Q: What does vdW-DF3-opt2 give for a neutral Mg-on-Au antisite (9-fold site) in SrMg6Au4 [P-6m2] (33-atom cell)?
A: The mean density of states in a window of roughly ±0.4 eV centred on EF is 0.450 states/eV per atom.